Calculated properties

Calculations on the TiMoGe2Si2 (110) surface in F222 (4.2 Å thick film) with r2SCAN yield a work function of 4.70 eV.
Calculations on rock-salt MnO in Fm-3m with PBE (remark: not the ground state) yield a magnetic moment per atom of 2.39 μ_B/atom.
With r2SCAN, we obtain for the rock-salt YN (001) surface in Fm-3m (12.3 Å thick film) a surface energy per unit area of 1.14 J/m^2.
With PBE0@PBE, we obtain for potassium lanthanum palladium oxide (KLaPdO3) in C2/m a theoretical Eg^dir of 3.235 eV.
With PBEsol, we obtain for the ordered InP0.5Sb0.5 (11-20) surface in P3m1 (8.7 Å thick film) a ⟨dNN⟩ of 2.592 angstrom, a film thickness (nucleus to nucleus) of 7.643 angstrom and a closest atom–atom distance of 2.500 angstrom.
Calculations on intermetallic Sn4Cu3Au in P-3m1 with PBE yield an average volume per atom of 20.4 Å³/atom.
Calculations on LiH2OCl in Cmcm with PBE yield a theoretical bandgap of 5.38 eV.
Calculations on the intermetallic LaAgCu (11-20) surface in P-6m2 (6.9 Å thick film) with PBE yield a work function of 3.44 eV.
With r2SCAN, we obtain for the Na3SbS4 (001) surface in I-43m (17.8 Å thick film) a ⟨dNN⟩ of 2.559 angstrom, a film thickness (nucleus to nucleus) of 17.07 angstrom and a closest atom–atom distance of 2.335 angstrom.
Calculations on a Si substitutional on As (Si_As) (next to 3 Ga and 1 In) in In3Ga4P5As2 in Cm (1-in-4 replacement) with r2SCAN yield a lattice parameter along the a axis of 17.77 angstrom, a unit-cell parameter b of 3.974 angstrom, a lattice parameter c of 9.911 angstrom, a mean dopant-site bond length (CN = 4) of 2.440 angstrom and a ΔV/V (per-atom volumes) of -0.269 %.
With PBE, we obtain for the GeSi3C3Sn (11-20) surface in P3m1 (6.8 Å thick film) an ionization energy of 4.56 eV.
Calculations on a neutral missing Li atom (V_Li) in sodium lithium tantalum oxide (NaLiTa2O6) in R3 (supercell of 40 atoms) with PBEsol yield a net magnetic moment of the simulation cell (spin only) of 0.993 Bohr magnetons and a maximum site-projected spin moment of 0.072 Bohr magnetons.